Computed values

HSE06 ΔSCF predicts that an O atom (bonded to 3 Al at 1.73 to 1.94 Å; 3.7 Å from the defect's centre; 3.7 Å into the amorphous Al2O3 from the interface) at interstitial H (charge -1; 4.7 Å into the amorphous Al2O3 from the interface) in a stack of amorphous HfO2 on amorphous Al2O3 (remark: atoms' shifts narrowly missed their lab check; one small model of the interface; not converged with the cell's size) has an O 1s core-level shift relative to the same atom in the defect-free structure of -0.46 eV.

LAK ΔSCF on r2SCAN geometries predicts that an O atom (neighbours Ga at 1.90 Å (which has 4 O), Ga at 1.90 Å (4 O), In at 2.08 Å (6 O); 2.56 Å from the defect) at an O vacancy holding one H (charge -1; as H on metal; the missing O was bonded to 1 In and 2 Ga; nearest metals Ga at 1.8 Å, Ga at 2.0 Å, In at 2.4 Å, Ga at 2.8 Å and In at 3.1 Å) in a-In-Ga-O (cation ratio In:Ga = 2:1) (remark: not checked against measurements; a learned potential made the glass; it may ionize in a larger cell; metals trap two of the electrons, and in HSE06 such forms are almost never as stable as charge +1; without the cell's charged background, about 0.2 eV higher per unit of positive charge) has an O 1s core-level binding energy shift relative to the O average in the defect-free film of 0.07 eV.

LAK ΔSCF on r2SCAN geometries gives an O atom (neighbours Zn at 1.90 Å (which has 4 O), Zn at 1.94 Å (4 O), Zn at 1.95 Å (4 O), Zn at 1.99 Å (4 O)) in a-Ga-Zn-O (cation ratio Ga:Zn = 1:5) (defect-free, quenched sample 7) (remark: not checked against measurements; a learned potential made the glass) an O 1s core-level binding energy shift relative to the O average in the defect-free film of -0.45 eV.

HSE06 ΔSCF on r2SCAN+rVV10 geometries gives an O atom (in C9H21O3Ti; bonded to C and Ti, and to Hf of the surface; one of 2 alike) of the adsorbed product of the step Ti(OiPr)4 → Ti(OiPr)3* + OiPr* on pristine monoclinic HfO$_{2}$($\bar{1}$11) (coverage 0.76 per nm²) (remark: not checked against measurements; the product may have lower forms) a ΔBE of O 1s with respect to O bonded to C and Ti in isolated gas-phase titanium tetraisopropoxide of 0.59 eV.

HSE06 ΔSCF on r2SCAN geometries gives Si on Zr's site next to Ti on Zr's site in monoclinic ZrO2 (space group P21/c) (charge 0, atom: O with 1 Si at 1.66 Å, 1 Zr at 2.20 Å and 1 Ti at 2.25 Å, 1.7 Å from the defect) (remark: such values missed their lab check) a ΔE$_{B}$(O 1s) relative to the same site in the perfect lattice of 0.79 eV and a ΔE$_{B}$(O 1s) relative to the perfect-crystal O site average of 0.54 eV.

HSE06 ΔSCF on r2SCAN geometries predicts that an Al dopant on a Si site next to a K interstitial in α-quartz silicon dioxide (charge 0, atom: O with 1 Si at 1.58 Å, 1 Al at 1.76 Å and 1 K at 2.38 Å, 1.8 Å from the defect) (remark: such values missed their lab check) has an O 1s XPS chemical shift relative to the defect-free host of -1.18 eV.

HSE06 ΔSCF on r2SCAN geometries predicts that an O atom (neighbours Ga at 1.79 Å (which has 4 O), Ga at 1.96 Å (5 O), In at 2.33 Å (4 O); 3.23 Å from the defect) at an O vacancy with one H 2.5 Å away (charge -1; as H on metal; the missing O was bonded to 2 In, 1 Ga and 1 Zn; the metals nearest to the vacant site are In at 1.8 Å, In at 1.9 Å, Ga at 2.3 Å, Zn at 2.5 Å and Zn at 3.7 Å) in amorphous 1:3:2 indium-gallium-zinc oxide (remark: not checked against measurements; a learned potential made the glass; metals trap two of the electrons, and in HSE06 such forms are almost never as stable as charge +1; without the cell's charged background, about 0.2 eV higher per unit of positive charge) has an O 1s core-level binding energy shift relative to the O average in the defect-free film of -0.50 eV.

LAK ΔSCF on r2SCAN geometries gives a hydroxyl's O at interstitial H (charge +1) in a-In-Zn-O (cation ratio In:Zn = 5:1) (remark: a learned potential made the glass; without the cell's charged background, about 0.2 eV higher per unit of positive charge; some sites include a lasting rearrangement of the glass) an average O 1s binding energy shift of 28 sites with respect to the O average in the defect-free film of 1.69 eV, an O 1s core-level shift (CLS) from the mean O 1s BE of the defect-free film, minimum across 28 sites of 1.12 eV, an O 1s core-level shift (CLS) from the mean O 1s BE of the defect-free film, maximum across 28 sites of 2.39 eV, a mean core-level binding-energy shift ΔE$_{B}$ of O 1s (6 sites bonded to 2 In and 1 Zn, zero at the O average of the defect-free film) of 1.81 eV and an average O 1s binding energy shift of the 17 O atoms coordinated by 3 In, with respect to the O average in the defect-free film of 1.68 eV.

HSE06 ΔSCF predicts that an O atom (bonded to 1 H at 0.97 Å and 2 Si at 1.71 to 1.76 Å; bonded to the added H; 2.3 Å into the amorphous SiO2 from the interface) at interstitial H (charge +1; 3.3 Å into the amorphous SiO2 from the interface) in a stack of a-Al$_{2}$O$_{3}$ on a-SiO$_{2}$ (remark: atoms' shifts narrowly missed their lab check; one small model of the interface) has an O 1s core-level shift relative to the same atom in the defect-free structure of 4.45 eV.

r2SCAN ΔSCF predicts that an O atom (neighbours Ga at 1.83 Å (which has 4 O), Ga at 1.89 Å (4 O), Ga at 1.99 Å (5 O); 2.67 Å from the defect) at interstitial H (charge -1; as H on metal; nearest metals In at 1.8 Å, Ga at 1.9 Å, Ga at 2.6 Å, In at 2.7 Å and Ga at 3.2 Å) in amorphous In-Ga oxide (In:Ga = 1:2) (remark: not checked against measurements; a learned potential made the glass; usually not the lowest form at this charge; without the cell's charged background, about 0.2 eV higher per unit of positive charge) has an O 1s core-level binding energy shift relative to the O average in the defect-free film of 0.44 eV.

r2SCAN ΔSCF on HSE06 geometries predicts that an O atom (bonded to 1 H at 0.96 Å, 1 Al at 1.88 Å and 1 Ga at 1.97 Å; bonded to the added H; 0.4 Å into the amorphous Al2O3 from the interface) at an O vacancy with added 2 H (charge +2; 0.9 Å into the amorphous InGa3Zn2O8 from the interface) in a stack of amorphous Al2O3 on amorphous InGa3Zn2O8 (remark: atoms' shifts narrowly missed their lab check; one small model of the interface; includes a wider rearrangement of the stack) has an O 1s binding energy shift relative to the average inside the defect-free amorphous Al$_{2}$O$_{3}$ of 0.72 eV.

r2SCAN ΔSCF predicts that an O atom (bonded to 2 Zr at 1.96 to 2.11 Å with an angle of 120°; 1.4 Å from the defect's centre; 4.3 Å into the amorphous ZrO2 from the electrode's outer plane) at an O vacancy (4.1 Å into the amorphous ZrO2 from the electrode's outer plane) in a stack of TiN(001)/a-ZrO$_{2}$/TiN(001) stack with 5.2 extra O atoms per nm² (remark: atoms' shifts narrowly missed their lab check; one small model of the interface; includes a wider rearrangement of the stack; atoms move off their sites; a lower structure may be missing) has an O 1s core-level shift relative to the same atom in the defect-free structure of 0.42 eV.